First-principles data

Within PBEsol ΔSCF on r2SCAN+rVV10 geometries, a C atom (bonded to 3 H and C) of intact adsorbed BuSH on bare C54-TiSi2(001) (coverage 0.64 per nm²) (remark: its lab check passed, but had no case like this; the thin slab distorts; the surface is metastable, as it has a lower form) is found to have a core-level C 1s binding energy (from the Fermi level, calibrated to one measured line) of 285.35 eV. Within r2SCAN+rVV10, an O atom (in C6H15O3Ti; bonded to C and Ti) of the adsorbed product of the step O-Ti(OiPr)3* + H2O → O-Ti(OH)(OiPr)2* + iPrOH (earlier: Ti(OiPr)4 binds at O-H and loses OiPr as iPrOH) on surface-hydroxylated anatase TiO2(001) (4.7 OH_t/nm²) (θ = 0.78 nm⁻²) (remark: the real surface's full reconstruction is left out; the product may have lower forms) is found to have a bond length O-C of 1.42 Å, a bond length O-Ti of 1.76 Å and a height above the adsorbate-free surface's top heavy atom of 2.1 Å. Within r²SCAN, an O atom (bonded to 3 Ga; 3.67 Å from the defect) at an O vacancy holding one H (charge +1; as H on metal; the missing O was bonded to 3 Ga; nearest metals Ga at 1.7 Å, Ga at 2.0 Å, Ga at 2.0 Å, Ga at 2.9 Å and Ga at 3.1 Å) in a-Ga2O3 (remark: such values missed their lab check; a learned potential made the glass; the sign means little, as η is near 1) is found to have a quadrupole coupling C_Q of ¹⁷O of -2.75 MHz and a field-gradient asymmetry η of 0.98. the gas-phase ion-pair formation e⁻ + SiMe3(iBu) → SiMe2(iBu)⁺ + CH3⁻ + e⁻ was studied in ωB97M-V//ωB97X-D3(BJ) (remark: not checked against measurements), where its thermochemical threshold energy at 0 K equals 9.73 eV. Within ωB97M-V//ωB97X-D3(BJ), gaseous TiO(OH)2 (name: dihydroxooxotitanium) (remark: not checked against measurements) is found to have an adiabatic ionization energy of 10.16 eV, a vertical electron affinity of 0.91 eV, an adiabatic electron affinity of 1.23 eV and an anion vertical detachment energy of 1.53 eV. Within transition-state theory on r2SCAN+rVV10 with PBEsol's prefactor, a Mo adatom on Pd(100) (remark: this method missed its lab check on barriers; the adatom is metastable, as it's lower once it enters or rearranges the surface; functionals disagree on its spin; the slab's magnetism may be an artefact; the prefactor is assumed, and may be tenfold off; only a scale, as the barrier is under 3 kT) is found to have a rate per path of exchange with a surface atom (400 °C) of 2.9e+11 s⁻¹. The reaction Hf(MeCp)2Me(OMe) → C14H19HfO* + H* (by C-H scission; Hf(MeCp)2Me(OMe) = methoxo(methyl)bis(methylcyclopentadienyl)hafnium) at a full inhibitor layer of butanethiol (bound by BuSH → C4H9S* + ½ H2; 5.7 per nm²), less one molecule per cell, on clean (0001) surface of ruthenium (slab cell with a surface area of 1.57 nm²) was studied in r2SCAN+rVV10 (remark: an unconfirmed saddle), where its reacting C-H distance at the transition state equals 1.66 Å, its reacting H-Ru distance at the transition state equals 1.68 Å and its reacting C-Ru distance at the transition state equals 2.42 Å. Within B2GP-PLYP-D3(BJ)//ωB97X-D3(BJ), gaseous MoO(Me-amd) (name: (N,N'-dimethylacetamidinato)oxomolybdenum) (remark: the doublet is spin-contaminated, so the true gap may differ much) is found to have an electronic energy of the doublet relative to the quartet of 0.43 eV. a T-phase (P42/nmc) HfO2 (001) film with 6 layers of metal ions and vacuum on both sides (orientation given for a 3.6 × 3.6 × 5.2 Å bulk cell, top and bottom each with 1 × (O exchanged for 2 Cl) per 25 Å²) was studied in one-shot HSE06 on r2SCAN+rVV10 orbitals and geometries (remark: not checked against measurements; the film left that phase as it relaxed, and what it became depends on the search; the k-mesh can miss a band edge), where its ionisation energy (face with the higher vacuum level) equals 9.04 eV, its ionisation energy (face with the lower vacuum level) equals 7.92 eV, its electron affinity (face with the higher vacuum level) equals 4.55 eV, its electron affinity (face with the lower vacuum level) equals 3.43 eV and its calculated band gap (counting any surface states) equals 4.48 eV. an O vacancy with 2 neighboring O replaced by 2 N, near the a-Al2O3/a-InGa3Zn2O8 interface (a-InGa3Zn2O8 side of interface 1, d = 0.3 Å) was studied in r²SCAN (remark: one site in one model; includes a wider rearrangement of the stack; the same calculation in HSE06 missed its lab check), where its transition level above valence band of amorphous InGa3Zn2O8 (+3/0) equals 1.15 eV. An H atom (of a hydroxyl; nearest O at 1.005 and 1.59 Å; its O has Zn at 1.91 Å (which has 4 O), Zn at 2.03 Å (4 O)) at interstitial H (charge -1; as a hydroxyl; nearest metals Zn at 2.4 Å, Zn at 2.4 Å, Ga at 2.6 Å, In at 2.9 Å and In at 3.5 Å) in low-density a-InGaZnO4 (ρ = 5.24 g/cm³) was studied in HSE06 on r2SCAN geometries (remark: such values missed their lab check, which had only other elements; a learned potential made the glass; it may ionize in a larger cell; metals trap two of the electrons, and in HSE06 such forms are almost never as stable as charge +1), where its quadrupole coupling C_Q of ²H equals 0.184 MHz and its field-gradient asymmetry η equals 0.06. wurtzite Al0.67Sc0.33N with Y on 8.33% of the cation sites (stress-free, one quasi-random Al28Sc16Y4N48 cell, uniform polarization reversal through the layered hexagonal structure) was studied in r²SCAN, where its spontaneous polarization (half the charge switched along c) equals 102.3 μC/cm². Within r2SCAN+rVV10, the reaction [C2H3O2]* + MoO2Cl2 → Cl* + [C2H3O2]MoO2Cl* at a full inhibitor layer of acetic acid (bound by AcOH + OH* → C2H3O2* + H2O; 5.4 per nm²), less one molecule per cell, on amorphous Al2O3 with 7.2 OH/nm² (slab cell with a surface area of 1.11 nm²) (remark: one patch of a glass that a learned potential made; the reference layer relaxed to a lower form; the slab has a lower form) is found to have a reacting Mo-O distance at the transition state of 1.93 Å, a reacting Cl-Al distance at the transition state of 2.26 Å, a reacting Mo-Cl distance at the transition state of 3.53 Å and a reacting O-Al distance at the transition state of 4.32 Å. Within optB88-vdW//rev-vdW-DF2, the reaction 3 [AlCl3]2(g) + 1/2 [ScBr3]2(g) + 6 H2(g) → Al3Sc(s) + 3 AlBrCl2(g) + 12 HCl(g) (remark: this method missed its lab check, putting depositions too far uphill) is found to have an electronic reaction energy of 17.40 eV, a reaction free energy with each gas at 1 bar (200 °C) of 13.23 eV, a reaction free energy with each gas at 1 bar (300 °C) of 12.39 eV and a reaction free energy with each gas at 1 bar (400 °C) of 11.57 eV. The reaction Zr(OCH3)4* → Zr vacancy + Zr(OCH3)4(g) at a top Zr atom (originally bonded to already come out onto the surface, 6.4 Å from its site, and has 6 F) on fluorinated monoclinic ZrO2(-111), with 18.0 F per nm² (in a rebuilt form of the surface, 1.33 nm² cell) was studied in rev-vdW-DF2//r2SCAN+rVV10 (remark: not checked against measurements; includes a rearrangement of the surface; the surface has many rebuilt forms, and lower ones may exist; the surface is metastable, as it has a lower form), where its desorption energy of the etch product equals 3.17 eV. An O atom (bonded to 2 In, 1 Ga and 1 Zn; to 2 In and 1 Ga without the defect; 2.58 Å from the defect) at an O vacancy holding one H (charge +1; as H on metal; the missing O was bonded to 2 In, 1 Ga and 1 Zn; nearest metals Zn at 1.8 Å, In at 2.0 Å, In at 2.1 Å, Ga at 2.8 Å and Ga at 3.5 Å) in amorphous In-Ga-Zn-O (In:Ga:Zn = 3:1:2) was studied in r²SCAN (remark: such values missed their lab check; a learned potential made the glass), where its quadrupole coupling C_Q of ¹⁷O equals 2.96 MHz and its field-gradient asymmetry η equals 0.30. a-HfO2/a-InGaZn4O7 interface with a nearby oxygen vacancy (1.8 Å into the amorphous HfO2 from interface 1, total charge 0, reaction: the O vacancy + H2 → 2 H on its cations) was studied in HISS (remark: one path at one site in one model; may include a change elsewhere in the stack; not checked against measurements), where its reverse barrier equals 1.94 eV. the gas-phase dissociative ionization e⁻ + RhCp(cod) → RhCp⁺ + cod + 2 e⁻ (cod: 1,5-cyclooctadiene) was studied in ωB97M-V//ωB97X-D3(BJ) (remark: not checked against measurements), where its thermochemical threshold energy at 0 K equals 9.94 eV. Within r2SCAN on r2SCAN+rVV10 geometries, intact adsorbed SiMe2(NMe2)2 on amorphous SiO2 with 4.1 OH per nm² (coverage 0.69 per nm²) (remark: one small patch, and a learned potential made the glass; the surface is metastable, as it has a lower form) is found to have a shift of the vacuum level by the adsorbate (relative to the adsorbate-free surface) of -0.82 eV. Within HSE06+D3(BJ)//r2SCAN+rVV10, Ta_6 on single-layer WSe2 (most stable configuration found, no reaction with the surface) (remark: the same calculation in r2SCAN+rVV10 missed its lab check) is found to have a binding energy per atom against free atoms (positive if bound) of 5.31 eV. CaTiO3 in the perovskite structure with 6 Y and 6 Al substituting for Ca and Ti, respectively, per 8 f.u. (one quasi-random supercell, stress: none, space group: Pm, pseudocubic axes: a ≤ b ≤ c) was studied in GGA-PBEsol (remark: not checked against measurements; the perovskite cell's tilts and polarity may come from its cation order; includes local shifts around the defects), where its mean polar displacement of Ti along a equals 0.000 Å, its mean polar displacement of Ti along b equals 0.045 Å, its mean polar displacement of Ti along c equals 0.036 Å and its ionic polarization from formal charges equals 1.1 μC/cm². Within CCSD(T)//ωB97X-D3(BJ), the electron-induced ion-pair dissociation of gaseous AlCl(PH3) into PH3⁺ and AlCl⁻ (remark: not checked against measurements) is found to have a thermochemical threshold energy at 0 K of 9.74 eV. Within LDA, polar orthorhombic (Pca21) Hf0.5Zr0.5O2 with Fe on 6.25% of the cation sites and compensating vacancies on 1.56% of the O sites (stress-free, one quasi-random Hf15Zr15Fe2O63 cell, uniform polarization reversal with oxygen crossing the cation planes, through Pbcm) (remark: not checked against measurements) is found to have a switching barrier of 131.4 meV per formula unit, an energy of the reversed state relative to the start, with the dopants left in place of 3.9 meV per formula unit and a spontaneous polarization (half the charge switched along c) of 67.3 μC/cm². Within r²SCAN, Ge (Fd-3m) with Si on 1.56% of the Ge sites (6.8×10²⁰ cm⁻³) (periodic array of neutral dopants, at the undoped r2SCAN lattice, no spin-orbit coupling, conduction band edge taken at L) (remark: not checked against measurements) is found to have a number of free carriers per dopant in the host's bands of 0.00.